With GGA-PBEsol, we obtain for Ge1 S4 Sc2 in #119 an E_form of -1.42 eV/atom.
Calculations on Sc1 Zn4 in #139 with LDA yield an E_form of -0.20 eV/atom.